First-principles data

When the point defect Cu(Ti) in macedonite (lead(II) titanate) is calculated with HSE06 (remark: this charge state isn't settled), the nearest-neighbour Cu–O distance, charge state +1 is 1.94 Å, the Cu off-site displacement, q = +1 is 0.13 Å, the nearest-neighbour Cu–O distance, charge state -1 is 1.91 Å, the Cu off-site displacement, q = -1 is 0.06 Å, the nearest-neighbour Cu–O distance, charge state -2 is 2.01 Å and the Cu off-site displacement, q = -2 is 0.03 Å.
We ran DD-RSH-CAM on interstitial Cu in alpha-Ga2O3 in R-3c and found that its nearest-neighbour Cu–O distance, charge state +3 is 1.93 Å, its nearest-neighbour Cu–O distance, charge state +2 is 1.96 Å and its nearest-neighbour Cu–O distance, charge state +1 is 2.07 Å.